Calculated properties

[DFT-r2SCAN] (Ca, V)-codoped w-AlN with Ca on 8.33% and V on 4.17% of cation sites, σ = 0, single SQS configuration, Al42Ca4V2N48 (remark: not checked against measurements): unit-cell edge length a = 3.169 Å, c lattice parameter = 5.029 Å
[DFT (LDA)] Ruddlesden-Popper Ca3Ti2O7, (001) film at -2% biaxial strain, space group Cmc21, the ideal Ruddlesden-Popper cell's axes a ≤ b (remark: not checked against measurements): unit-cell edge length a = 3.711 Å, lattice parameter b = 3.711 Å, unit cell parameter c = 19.477 Å, V/f.u. = 134.10 Å^3, mean metal–anion–metal bridging angle between octahedra = 154.2 deg
[DFT-r2SCAN] LaNi4B (space group P6/mmm): lattice parameter along the a axis = 5.075 Å, unit-cell parameter c = 6.929 Å; vs observed: a = 5.122, c = 6.99 Å (298 K)
[DFT (LDA)] w-AlN:Sc with Sc at 41.7% of cation sites, (0001) film, -2% epitaxial strain, one Al28Sc20N48 SQS supercell (remark: not checked against measurements): unit-cell edge length a = 3.236 Å, c lattice parameter = 5.024 Å
[DFT-HSE06] (Be, Sn)-codoped w-AlN with Be on 16.7% and Sn on 16.7% of cation sites, σ = 0, single SQS configuration, Al32Be8Sn8N48 (remark: not checked against measurements): unit-cell edge length a = 3.127 Å, c lattice parameter = 5.014 Å
[DFT (LDA)] hexagonal wurtzite Al0.67Sc0.33N with a cation-site Zn fraction of 4.17% and an anion-site O fraction of 4.17%, σ = 0, single SQS configuration, Al30Sc16Zn2N46O2 (remark: not checked against measurements): unit-cell edge length a = 3.260 Å, c lattice parameter = 4.873 Å
[r2SCAN+rVV10] rutile-phase TiO2 containing 2 Al and 2 Sb in place of Ti atoms per 8 formula units, lowest arrangement found, stress-free, space group Cmmm, the ideal rutile cell's axes a ≤ b (remark: not checked against measurements): unit-cell edge length a = 4.567 Å, lattice parameter b = 4.567 Å, unit cell parameter c = 2.959 Å, V/f.u. = 30.85 Å^3
[DFT-r2SCAN] zinc blende Al0.67Sc0.33N with Zn on 6.25% of the cation sites and compensating vacancies on 2.08% of the N sites, stress-free, one quasi-random Al29Sc16Zn3N47 cell (remark: not checked against measurements): unit-cell edge length a = 4.549 Å
[DFT-PBEsol] perovskite-phase SrTiO3 with 1 gallium and 1 tantalum co-substituted for titanium in every 4 formula units, lowest-energy configuration found, zero stress, space group P4, pseudocubic axes with a ≤ b ≤ c (remark: not checked against measurements): unit-cell edge length a = 3.892 Å, lattice parameter b = 3.892 Å, unit cell parameter c = 3.955 Å, V/f.u. = 59.90 Å^3, mean metal–anion–metal bridging angle between octahedra = 171.3 deg
[DFT-r2SCAN] cubic zinc-blende Al0.67Sc0.33N with 8.33% of the cations substituted by Gd, σ = 0, single SQS configuration, Al28Sc16Gd4N48 (remark: not checked against measurements): unit-cell edge length a = 4.614 Å
[DFT (LDA)] planar-constrained hexagonal h-ZnO with 66.7% of the cations replaced by Mg, film constrained in plane to the (0001) net of the wurtzite phase, equibiaxial strain +1%, alloy modeled by one Mg32Zn16O48 SQS (remark: not checked against measurements): unit-cell edge length a = 3.261 Å, c lattice parameter = 4.408 Å
[DFT-r2SCAN] germanium-doped Hf0.5Zr0.5O2 in the polar Pca2_1 phase, Ge on 9.38% of cation sites, σ = 0, single SQS configuration, Zr15Hf14Ge3O64 (remark: not checked against measurements): unit-cell edge length a = 5.318 Å, lattice constant b = 5.009 Å, c lattice parameter = 5.062 Å
[DFT (LDA)] cell of 16 MgO formula units in the NaCl structure with 1 Be substituting for Mg, (111) film at -1% biaxial strain, space group Cm, pseudocubic axes a ≤ b ≤ c (remark: not checked against measurements): unit-cell edge length a = 4.125 Å, lattice parameter b = 4.125 Å, unit cell parameter c = 4.135 Å, V/f.u. = 17.59 Å^3, largest deviation of α, β or γ from 90° = 0.7 deg
[DFT-PBEsol] lutetium monosilicide (space group #63), axis convention c < a < b: lattice parameter along the a axis = 4.096 Å, lattice parameter b = 10.157 Å, unit-cell parameter c = 3.721 Å; vs observed: a = 4.15, c = 3.75 Å (on the paper's own axes)
[DFT-PBEsol] layered hexagonal (held flat) AlN with Y on 25% of the cation sites, stress-free, one quasi-random Al36Y12N48 cell (remark: not checked against measurements): unit-cell edge length a = 3.464 Å, c lattice parameter = 4.443 Å
[DFT-r2SCAN] cubic zinc-blende Ga0.75Sc0.25N with 12.5% of the cations substituted by Lu, σ = 0, single SQS configuration, Ga30Sc12Lu6N48 (remark: not checked against measurements): unit-cell edge length a = 4.668 Å